- H at the Σ9 symmetric tilt GB in fcc Ir with boundary plane (221) and tilt axis [1$\bar{1}$0], interstitial solute, areal density 1.13 nm⁻²: r2SCAN meta-GGA min. H-Ir interatomic distance, d$_{min}$ 1.72 angstrom, H solute Bader net charge -0.05 e, change in grain boundary normal expansion with respect to the clean boundary 0.02 angstrom
- solid PbZn(hfac)4, type: molecular crystal, space group: P21/c, Z (primitive): 8, model: ordered (actual crystal disordered): rev-vdW-DF2 (remark: this method missed its lab check on differences between like compounds; the crystal wasn't fully relaxed; this functional's sublimation energies depend on the pseudopotentials) sublimation energy at 0 K without ZPE 173.3 kJ/mol, enthalpy of sublimation at 298 K, estimated as the static sublimation energy minus 2RT 168.3 kJ/mol, crystal dissociation energy into unrelaxed monomers 199.5 kJ/mol, ΔE$_{intra}$ (crystal conformation → relaxed gas-phase conformation) -26.2 kJ/mol
- Zn$_{4}$SeS$_{3}$ (space group P$\bar{4}$3m, no. 215), Hf substitutional on Zn ($\mathrm{Hf_{Zn}}$), chemically ordered alloy: HSE06 hybrid DFT most positive thermodynamically stable charge state 2 e, q$_{min}$ (lowest stable charge state) 0.00 e
- beta-Ga$_{2}$O$_{3}$ (space group C2/m, no. 12), N-Li pair ($\mathrm{N_{O}}$–$\mathrm{Li_{i}}$), charge +1, spin 1/2, on the O site with 3 Ga at a mean 1.87 Å, about C1 symmetry, nucleus: Ga with 4 O at 1.82 to 1.88 Å, 3.41 Å from the atom with the most spin: HSE06 hybrid DFT ⁶⁹Ga quadrupolar coupling constant C$_{Q}$ 17.8 MHz, nuclear quadrupole coupling asymmetry η 0.70, site spin magnetisation (Voronoi-cell integration) -0.001 electrons, atomic p spin population ρ$_{p}$ (PAW sphere) -0.001 electrons
- β-Si$_{3}$N$_{4}$(10$\bar{1}$0) with 4.5 NH$_{2}$/nm² and 4.5 NH/nm², gain peak (mostly the antisymmetric C-H stretch of CH3 bonded to N; the higher in wavenumber of 2 such) in the infrared difference spectrum (after less before, reacting groups only, field normal to the surface, 20 cm-1 line width) of the step N-H* + Hf(NMe2)4 → N-Hf(NMe2)3* + HNMe2, in-plane cell area of 1.3 nm²: r2SCAN+rVV10 (remark: not checked against measurements; the product may have lower forms) height-matched single-line IR intensity gained per simulation cell 19 km/mol
- six-coordinated surface site of GaF$_{3}$(01$\bar{1}$2), ligand transfer F* + SiHCl(CH3)2 → Cl* + SiHF(CH3)2, which hands Cl to a top Ga atom (originally bonded to 6 F), surface area of 2.01 nm² per cell: r2SCAN+rVV10 r(Cl–Ga) for the newly formed bond, product 2.13 angstrom
- vacuum-separated Hf$_{0.5}$Zr$_{0.5}$O$_{2}$ (001) slab containing 6 cation planes and constructed from the tetragonal structure (space group P42/nmc), alternating Hf/Zr planes, 2 Cl substituting for each of 1 O per 26 Å² per side, indexed to a 3.6 × 3.6 × 5.2 Å cell: r2SCAN+rVV10 (remark: not checked against measurements; it may have no barrier to the lower form; only metastable) magnitude of the in-plane cation–anion polar displacement at the film center 0.133 angstrom, out-of-plane polar displacement of cations relative to anions at the film centre (magnitude) 0.000 angstrom
- cleavage of adsorbed SiHCl$_{3}$ to adsorbed SiCl$_{3}$ plus adsorbed H on Ru/Si-terminated CsCl-type RuSi(110) precovered to 16.5 Ru per nm², in-plane cell area 0.97 nm²: optB88-vdW//rev-vdW-DF2 (remark: the same calculation in rev-vdW-DF2 missed its lab check on clean surfaces' barriers; the program warned about an electronic state; the saddle is mainly another motion than the bond's breaking) transition-state energy relative to the gas-phase reactant -0.62 eV
- vacancy-compensated Lu-doped Pca2₁ Hf$_{0.5}$Zr$_{0.5}$O$_{2}$, Lu on 6.25% of cation sites and vacancies on 1.56% of O sites, (111) layer under equibiaxial strain of 0%, one Hf$_{15}$Zr$_{15}$Lu$_{2}$O$_{63}$ special quasi-random cell, domain-wall-free switching through Pbcm with oxygen displaced across the cation layers: r2SCAN+rVV10 mean anion displacement between the two polarization states, relative to the cations 0.705 angstrom, path-averaged effective charge of an anion -2.02 e
- bare tetragonal SrTiO3(001), SrO-ended, ordered monolayer of the sulfonic acid C8H18O3S (R-SO3H → RSO3* + H*, R = octyl, H* on a surface anion), Γ = 4.95 molecules nm⁻², 3/cell: r2SCAN+rVV10 on rev-vdW-DF2 geometries (remark: not checked against measurements) energy of reaction per attached molecule starting from the unfunctionalised substrate and the gas (negative if downhill) -3.31 eV
- cubic diamond (C), substitutional Co atom ($\mathrm{Co_{C}}$), charge -2, spin 3/2, about Td symmetry, nucleus: C with 4 C at 1.54 to 1.56 Å, 2.95 Å from the atom with the most spin, mean of 12 alike: PBEsol on HSE06 geometries ¹³C isotropic hyperfine parameter a$_{iso}$ 2.57 MHz, dipolar part of the ¹³C hyperfine interaction, (A∥ − A$_{iso}$)/2 0.43 MHz, site spin magnetisation (Voronoi-cell integration) 0.011 electrons
- metathesis reaction TaHCl$_{4}$ + BH$_{3}$ → TaH$_{2}$Cl$_{3}$ + BH$_{2}$Cl in the gas phase: CCSD(T)//ωB97X-D3(BJ) (remark: not checked against measurements) heat of reaction ΔH at 298 K 47.8 kJ/mol
- c-In$_{2}$O$_{3}$, Mo-vacancy pair ($\mathrm{Mo_{In}}$–$\mathrm{V_{In}}$), Q = 0 e, one In site with CN = 6, d(In–O) = 2.18 Å, the other with CN = 6, d(In–O) = 2.13–2.23 Å: r2SCAN meta-GGA (remark: such values missed their lab check) initial-state O 1s core-level binding energy shift relative to the pristine crystal for an atom 1.4 Å from the defect center 1.30 eV, initial-state O 1s core-level binding energy shift relative to the pristine crystal for an atom 1.5 Å from the defect center 0.61 eV, initial-state O 1s core-level shift (CLS, binding-energy scale) from the perfect lattice for one atom in the shell 2.8 Å from the defect center, ranked 3rd of the shell's 3 site classes by decreasing value -0.80 eV, O 1s BE shift vs. defect-free bulk in the initial-state approximation (single atom 2.8 Å from the defect centre, 2nd highest in value of 3 environments at this distance) 0.40 eV, initial-state ΔE$_{B}$(O 1s), defective minus perfect crystal, for a single atom 2.8 Å from the defect centre (highest signed value of 3 site types there) 0.97 eV, initial-state O 1s BE shift vs. pristine bulk (one atom at 3.0 Å from the defect center, lower-valued of 2 distinct environments there) -0.81 eV
- Pd5 cluster on Rh(111), lowest-energy structure found, unreacted with the surface: RPBE (remark: the same calculation in r2SCAN+rVV10 missed its lab check; this method wrongly makes the bulk metal magnetic) E$_{f}$/atom, referenced to the bulk metal 0.14 eV
- reaction Ru(EtCp)2* → Ru(EtCp)* + (EtCp)* on Al-terminated RuAl(100) precovered with 1.2 (EtCp) per nm², in-plane cell area 1.61 nm²: harmonic transition-state theory on rev-vdW-DF2 (remark: this method missed its lab check on clean surfaces' barriers; the barrier may be too high, as the path starts above the reactants' lowest state; the layer rearranges into a higher form than its reference, and a lower one may exist; the search may have missed a lower arrangement of the layer; the saddle is mainly another motion than the bond's breaking; may be too fast, as any rise to the separated fragments isn't counted) 200 °C forward rate constant, log10(k/s⁻¹) -13.4, 300 °C forward rate constant, log10(k/s⁻¹) -8.8, 400 °C forward rate constant, log10(k/s⁻¹) -5.6, log10 of the reactive sticking coefficient at 300 °C, neglecting site blocking by the layer -19.5
- gas-phase reaction between Ga(CH$_{3}$)$_{3}$ and atomic F yielding Ga(CH$_{2}$)(CH$_{3}$)$_{2}$ and HF by abstraction: ωB97X-D3(BJ) C–H bond distance (reacting bond, first reactant) 1.10 angstrom, Mayer bond order of the reacting C-H bond in the first reactant 0.95, q$_{Hirshfeld}$(Ga) in the first reactant 0.52 e, Hirshfeld atomic charge of the carbon at the reaction centre in the first reactant -0.29 e
- H replacing one Rh atom at a depth of 3.3 Å in Si-terminated RhSi(011) (MnP structure), axis setting b < a < c, H sits beside the vacancy centre, formation of the vacancy included: BEEF-vdW on rescaled rev-vdW-DF2 geometries (remark: the same calculation in rev-vdW-DF2 missed its lab check on pure metals) substitutional energy of H in place of Rh (H from ½ H$_{2}$ gas, Rh to bulk Rh) 3.03 eV
- MgZnO$_{2}$ (Pmc21) with 3.12% of the O sites occupied by H (1.3×10²¹ cm⁻³), ordered alloy, periodic array of neutral dopants, site beside 2 Mg and 2 Zn, at the undoped r2SCAN lattice, site symmetry m, no spin-orbit coupling: HSE06 on r2SCAN geometries (remark: this method missed its lab check; another form is close in energy, and other methods may prefer it) optical (conductivity) effective mass of electrons 0.593 m0, ħω_p 1.75 eV
- 0.781 at.% V-substituted Si (Fd-3m, impurity density 3.9×10²⁰ cm⁻³), periodic dopant array, charge state q = 0, cell fixed to the undoped r2SCAN lattice, local symmetry -43m: r2SCAN meta-GGA (remark: not checked against measurements) average distance from V to its nearest neighbors 2.446 angstrom, off-centre displacement of vanadium 0.00 angstrom, total spin moment per impurity 2.73 Bohr magnetons, average first-shell distance around the replaced atom in the undoped lattice 2.357 angstrom
- amorphous gallium-zinc oxide (1:2 Ga:Zn), O atom (of a hydroxyl; neighbours Zn at 1.87 Å (which has 4 O), Zn at 1.93 Å (4 O); H at 0.972 Å; 0.97 Å from the defect) at interstitial H (charge +1; as a hydroxyl; nearest metals Zn at 2.4 Å, Zn at 2.5 Å, Ga at 2.6 Å, Zn at 2.7 Å and Ga at 3.4 Å): r2SCAN meta-GGA (remark: such values missed their lab check; a learned potential made the glass; includes a lasting rearrangement of the glass; the sign means little, as η is near 1) NQCC C_Q for ¹⁷O 6.23 MHz, asymmetry parameter of the nuclear quadrupole interaction 0.96
- low-k organosilicate glass (SiCOH) with a 1:1 CH3:Si ratio (Si$_{22}$C$_{22}$O$_{33}$H$_{66}$ supercell), reaction Si-CH3 + CH3OH → Si-OCH3 + CH4 of one molecule with one Si-CH3 bond, site selected as typical, Si–C distance 1.84 Å, first shell of 3 O and 1 C for the attacked Si, 3 H and 1 Si for the leaving C, Si–C–neighbor angles 110°, 111°, 113°: PBE0-D3(BJ) on r2SCAN+rVV10 geometries (remark: barely checked against measurements; the glass is a bond-switching model; probably about 0.2 eV too low, to judge by coupled cluster on molecules) transition state energy E$_{TS}$ (referenced to the free gas and pristine glass) 2.06 eV, activation energy relative to the molecule's lowest-energy state next to the bond 2.26 eV
- BN in the cubic F-43m structure with 6.25% of the B atoms replaced by Cd (5.3×10²¹ cm⁻³), neutral dopants in a periodic supercell, undoped r2SCAN lattice parameters, without SOC: TASK on r2SCAN geometries (remark: not checked against measurements; its carriers are neither clearly free nor bound; the valence band edge is ill-defined) calculated centre of gravity of the lowest minority-spin impurity band in the gap above the valence-band edge 0.16 eV, calculated lower edge of the lowest minority-spin in-gap impurity band relative to the VBM -0.06 eV, calculated top of the lowest minority-spin impurity band in the gap above the valence band edge 0.96 eV, occupation of the lowest in-gap minority-spin impurity band 96 %, share on Cd of the lowest minority-spin impurity band in the gap 24 %, contribution of the neighbors of Cd to the lowest minority-spin impurity band in the gap 47 %
- amorphous indium-zinc oxide (1:5 In:Zn), Zn atom (bonded to 4 O; 2.41 Å from the defect) at interstitial H (charge -1; as a hydroxyl; nearest metals Zn at 2.4 Å, Zn at 2.4 Å, Zn at 2.6 Å, Zn at 2.8 Å and In at 2.9 Å): r2SCAN meta-GGA (remark: such values missed their lab check; a learned potential made the glass; it may ionize in a larger cell; metals trap two of the electrons, and in HSE06 such forms are almost never as stable as charge +1) zinc-67 quadrupolar coupling C_Q -18.7 MHz, asymmetry parameter of the nuclear quadrupole interaction 0.87
- aqueous-phase oxidation of Si(OH)F$_{2}$-GeH$_{3}$ (a model cluster for SiGe) with H$_{2}$O$_{2}$ at the Si-Ge bond, explicit solvation by 3 extra waters, 1 molar etchant, oxidation in more than one elementary step: r2SCAN-D4/SMD//B3LYP-D4 (remark: this method missed its lab check) ΔG$_{RC}$ relative to isolated reactants (T = 25 °C) 17.4 kJ/mol, Gibbs free energy change for forming the intermediate adduct from the separated reactants at 25 °C 28.9 kJ/mol, Gibbs free energy of TS2 (Ge–O bond formation, Si–Ge and O–O bond cleavage, H transfer) relative to the separated reactants at 25 °C 22.8 kJ/mol, relative free energy of the product complex (PC) at 25 °C, with the sum of the isolated reactants set to zero -455.2 kJ/mol
- Zn interface diffusion at the Rh(111) ∥ α-quartz SiO$_{2}$(0001) CSL interface (O-terminated), coincidence-site match of 13:4 surface cells, θ = 13.9°, SiO$_{2}$ strain -1.5%, -1.5%: RPBE (remark: the same calculation in r2SCAN missed its lab check; an idealized interface) Zn_Rh–V_Rh pair migration barrier along [$\bar{1}$01] 2.10 eV, Zn_Rh–V_Rh pair migration barrier along [1$\bar{2}$1] 2.10 eV, barrier to zinc migration by an interstitial or interstitialcy mechanism along [$\bar{1}$01] 1.17 eV, barrier to zinc migration by an interstitial or interstitialcy mechanism along [1$\bar{2}$1] 1.17 eV
- amorphous InGaZnO_x (In/Ga/Zn molar ratio 10/1/1), O atom (neighbours Ga at 1.85 Å (which has 4 O), Zn at 1.96 Å (4 O), In at 2.17 Å (6 O), In at 2.43 Å (4 O); 3.01 Å from the defect) at an O vacancy with one H 2.5 Å away (charge -1; as H on metal; the missing O was bonded to 3 In and 1 Ga; the metals nearest to the vacant site are Ga at 1.6 Å, In at 2.1 Å, In at 2.2 Å, In at 2.4 Å and In at 3.6 Å): r2SCAN meta-GGA (remark: such values missed their lab check; a learned potential made the glass; the structure isn't a minimum in HSE06; metals trap two of the electrons, and in HSE06 such forms are almost never as stable as charge +1) NQCC C_Q for ¹⁷O 2.13 MHz, asymmetry parameter of the nuclear quadrupole interaction 0.34
- oxygen interstitial (O_i) in the vicinity of the SiO$_{2}$–4H-SiC(1$\bar{1}$00) interface, interface 2, 0.1 Å into a-SiO$_{2}$, charge +2: bonded to 1 C + 2 Si, charge -2: bonded to 2 Si: HSE06 hybrid DFT (remark: one site in one model) total spin magnetic moment (q = 0) 0.00 Bohr magnetons, nearest-neighbor distance of the O atom, to C, charge state 0 1.365 angstrom, atomic charge of O in the intrinsic atomic orbital basis, charge state 0 -0.64 e
- V_O–Cl complex near the o-HfO$_{2}$(100)/a-SiO$_{2}$ interface, in orthorhombic HfO$_{2}$, 0.3 Å from interface 1: HISS (remark: one site in one model; a metastable level in HSE06; includes a wider rearrangement of the stack; the same calculation in HSE06 missed its lab check) thermodynamic transition level (+2/+1) with respect to the valence band maximum of orthorhombic HfO$_{2}$ 1.10 eV, thermodynamic transition level (+1/0) with respect to the valence band maximum of orthorhombic HfO$_{2}$ 5.88 eV, thermodynamic transition level (0/-1) with respect to the valence band maximum of orthorhombic HfO$_{2}$ 4.46 eV
- amorphous In-Ga oxide (In:Ga = 1:2), O atom (bonded to 1 In and 2 Ga; 2.52 Å from the defect) at an O vacancy holding one H (charge -1; as H on metal; the missing O was bonded to 1 In and 3 Ga; nearest metals Ga at 1.4 Å, Ga at 2.0 Å, Ga at 2.3 Å, In at 3.1 Å and Ga at 3.3 Å): r2SCAN meta-GGA (remark: such values missed their lab check; a learned potential made the glass; metals trap two of the electrons, and in HSE06 such forms are almost never as stable as charge +1) NQCC C_Q for ¹⁷O 4.91 MHz, asymmetry parameter of the nuclear quadrupole interaction 0.71
- Au_Si–H complex near the Si(001)/Si$_{4}$O$_{5}$N$_{2}$ interface, at a depth of 3.4 Å in the Si from interface 1: r2SCAN meta-GGA (remark: one site in one model; shallow levels aren't counted) energetically favored charge state with E$_{F}$ at the VBM of silicon 0.00 e, q(E$_{F}$ = E$_{C}$), Si -1 e
- freestanding (0001)-oriented film of wurtzite ZnO (P63mc, 7 cation layers thick), 2×2 cell, 2 OH⁻ on the positive face and 2 H⁺ on the negative face, 1 Mg substituting Zn per 36 Å² cell, dopants in the outermost cation layer of the negative face: r2SCAN+rVV10 (remark: not checked against measurements) average bond-vector distortion on doping, cation layer 7 counted from the P⁺ face 0.04 angstrom
- acid-hydrolytic rupture of the Si–N linkage of Si(OH)$_{3}$-NHSiH$_{3}$ (a molecular model of silicon nitride) by H$_{3}$O⁺ in aqueous media, extra explicit waters: 4, etchant: 1 M, mechanism: associative: LC-ωPBE-D3(BJ)/SMD//B3LYP-D4 (remark: this method missed its lab check; the change with temperature is unreliable; ωB97M-V's Si-N barriers are far below those from measured etch rates) log10 k (Eyring, per bond, k in s⁻¹, 80 °C, 1 M etchant) 5.9, log10 k (Eyring, per bond, k in s⁻¹, 160 °C, 1 M etchant) 5.3